First-principles data

Formula	System	Theory	Remark	Harmonic vibrational wavenumber ν̃ [cm-1]	ω_harm (D in place of H) [cm-1]
amorphous SiO2 with a surface OH density of 4.1 nm⁻²	band of the Si-O stretch of OH bonded to Si (mixed with the motion of the slab's own bonds; the 3rd highest in wavenumber of 3 such; one mode per cell) at the reacting site after the step O-H* + HfCl4 → O-HfCl3* + HCl, 1.5 nm² cell	r2SCAN+rVV10	such values missed their lab check in r2SCAN+rVV10; one small patch, and a learned potential made the glass; the product may have lower forms	933	916